| Formula | Case | Theory | Remark | Quadrupole coupling C_Q of ¹⁷O [MHz] |
|---|---|---|---|---|
| amorphous In-Zn-O with In:Zn = 1:2 | O atom (bonded to 1 In and 3 Zn; 3.44 Å from the defect) at an O vacancy holding two H (charge +2; as one H on metal and a hydroxyl; the missing O was bonded to 2 In and 2 Zn; nearest metals Zn at 1.9 Å, In at 2.4 Å, Zn at 2.7 Å, In at 2.7 Å and Zn at 3.1 Å) | LAK on r²SCAN geometries | such values missed their lab check; a learned potential made the glass | -1.04 |
| a-In–Ga–Zn–O with cation ratio In:Ga:Zn = 3:2:1 | O atom (bonded to 2 In and 2 Ga; 2.64 Å from the defect) at an O vacancy holding one H (charge +1; as H on metal; the missing O was bonded to 1 In, 1 Ga and 1 Zn; nearest metals Ga at 1.8 Å, Zn at 1.9 Å, In at 2.3 Å, Ga at 3.2 Å and Ga at 3.5 Å) | HSE06 on r²SCAN geometries | such values missed their lab check; a learned potential made the glass | 4.43 |